formula; theory; remark; log10(k_des/s⁻¹) at 200 °C; log10(k_des/s⁻¹) at 300 °C; log10(k_des/s⁻¹) at 400 °C
CH2CHNH2 on the Al-terminated (100) surface of NiAl; detailed balance with unit sticking on r2SCAN+rVV10//rev-vdW-DF2; the same calculation in rev-vdW-DF2 missed its lab check on binding energies; -10.9; -5.8; -2.2
Al(EtCp)I2 adsorbed on Al-terminated Ni2Al3(10-11); detailed balance with unit sticking on r2SCAN+rVV10//rev-vdW-DF2; "the same calculation in rev-vdW-DF2 missed its lab check on binding energies; an adsorbate's ring lies on the surface, and has nearly left its metal; some starts fell apart, so it may be short-lived"; -12.1; -6.8; -3.1